cubic Ge (Fd-3m, No. 227), slip by 1/2[1-10] on (111), shuffle plane, 3% compression along the slip-plane normal, work done against that constant stress included by HSE06 on r2SCAN geometries (remark: not checked against measurements) → unstable stacking fault energy (relaxed only along the normal) 1637 mJ/m²
gas-phase dissociation SnMe3(GeH3) → SnMe2(GeH3) + CH3 by r2SCAN-D4//ωB97X-D3(BJ) (remark: not checked against measurements) → bond dissociation energy at 0 K 2.62 eV
GaN(0001), with OH on three in four of the top Ga atoms and H2O on the rest, etch step *Ga + *OH + HI(g) → *Ga-I + H2O(g) (HI turning OH into H2O), 1.05 nm² cell by r2SCAN+rVV10 (remark: not checked against measurements; the polar slab has an unscreened field; the surface is metastable, as it has a lower form) → reaction energy (from the separated reactants to the separated products) -0.62 eV
monoclinic HfO2 (P2_1/c, No. 14), H-Al pair (H_i–Al_Hf), net spin moment: 1 μB for charge +1, 0 μB for charge 0 by HISS (remark: the same atoms are lower as another defect) → mass-weighted displacement ΔQ between the charge states (+1/0) 3.19 amu^½ Å, largest displacement of an atom between the charge states (+1/0) 0.14 Å
SnCl4 adsorbed on Ru(0001), with a full layer of H in fcc hollows, coverage 0.99 per nm², intact by r2SCAN+rVV10 → deformation energy of the surface 0.00 eV, deformation energy of the adsorbate 0.00 eV, interaction energy of the deformed adsorbate and surface -0.49 eV, nonlocal dispersion term of the adsorption energy -0.40 eV, zero-point energy change on adsorption 0.01 eV, highest harmonic wavenumber of the adsorbate 397 cm-1
bare C54-TiSi2(001) slab, reaction [C4H9S]* + Hf(NMe2)4 → NMe2* + [C4H9S]Hf(NMe2)3 (Hf(NMe2)4 = tetrakis(dimethylamido)hafnium) at a full inhibitor layer of butanethiol (bound by BuSH → C4H9S* + H*; 5.1 per nm²), at a gas pressure of 10 Pa, in a 1.57 nm² simulation cell by transition-state theory on rev-vdW-DF2//r2SCAN+rVV10 (remark: not checked against measurements; from a constrained structure, not a true saddle; the slab has a lower form; with estimated vibrations) → log10 of the rate constant of the reaction from the adsorbed state in s⁻¹ (250 °C) -37.0
second transition state in the aqueous cleavage of the Si-O bond of Si(OH)2-O in the ring Si(OH)2O(Si(OH)2O)2 (a cluster model of strained SiO2) by H3PO4, 3 further explicit waters, etchant at 1 mol/L, associative path; at this point: Si-O breaks and 3 H transfers by ωB97M-V/SMD//B3LYP-D4 → Si-O Wiberg bond order (bond to the leaving group) 0.33, intrinsic atomic orbital charge on the central Si 1.90 e, intrinsic atomic orbital charge on the leaving O -0.94 e
a-GaZnO (Ga:Zn = 1:2), Ga atom (bonded to 4 O at 1.80 to 1.88 Å), pristine, quenched model 2 by r2SCAN with semicore states (remark: such values missed their lab check; a learned potential made the glass) → quadrupole coupling C_Q of ⁷¹Ga -16.5 MHz
a-GaZnO (Ga:Zn = 5:1), O atom (bonded to 3 Ga and 1 Zn at 1.83 to 2.24 Å), pristine, quenched model 1 by LAK on r2SCAN geometries (remark: such values missed their lab check; a learned potential made the glass; the sign means little, as η is near 1) → quadrupole coupling C_Q of ¹⁷O 3.78 MHz
O vacancy near the o-Hf0.5Zr0.5O2(100)/a-SiO2 interface, depth 1.8 Å into o-Hf0.5Zr0.5O2 measured from interface 1, 2 Hf + 1 Zr coordination by TASK (remark: one site in one model; a metastable level in HSE06; the same calculation in HSE06 missed its lab check) → transition level above valence band of orthorhombic Hf0.5Zr0.5O2 (+1/0) 3.56 eV, transition level above valence band of orthorhombic Hf0.5Zr0.5O2 (0/-1) 4.94 eV, transition level above valence band of orthorhombic Hf0.5Zr0.5O2 (-1/-2) 4.69 eV
amorphous indium gallium zinc oxide with an atomic ratio of In:Ga:Zn = 2:1:2, In atom (neighbours O at 2.07, 2.10, 2.14, 2.16 and 2.24 Å; nearest metal In at 3.28 Å; 3.49 Å from the defect) at an O vacancy (charge +1; the missing O was bonded to 2 In, 1 Ga and 1 Zn; nearest metals Zn at 1.9 Å, In at 2.2 Å, Ga at 2.4 Å, In at 2.6 Å and Zn at 3.1 Å) by LAK on r2SCAN geometries (remark: not checked against measurements; a learned potential made the glass; it may ionize in a larger cell; the isotropic part lacks core polarization; this form is never the stable one in HSE06) → isotropic ¹¹⁵In hyperfine coupling 93.0 MHz, principal ¹¹⁵In hyperfine value (smallest in size) 91.0 MHz, principal ¹¹⁵In hyperfine value (middle in size) 92.0 MHz, principal ¹¹⁵In hyperfine value (largest in size) 94.0 MHz
the first transition state in the aqueous oxidation of the Si-Ge bond of SiH2F-GeH3 (a cluster model of SiGe) by peracetic acid, 3 further explicit waters, etchant at 1 mol/L, multistep oxidation; at this point: Si-O forms and H transfer by ωB97M-V/SMD//B3LYP-D4 → Si-Ge Wiberg bond order (bond to the leaving group) 0.93, intrinsic atomic orbital charge on the central Si 0.94 e, intrinsic atomic orbital charge on the leaving Ge 0.17 e, Si-O Wiberg bond order (forming bond) 0.30